Computed values

hexagonal VMo$_3$Te$_8$ [P-6m2, no. 187], neutral vanadium on the tellurium site (site 1 of 4), 36-site supercell
functional: DFT-LDA
remark: doubtful: the moment doesn't fit the electron count, so bands are partly filled on this k-mesh
total magnetization of the cell: 3.403 μ_B
maximum atom-resolved spin moment: 1.189 μ_B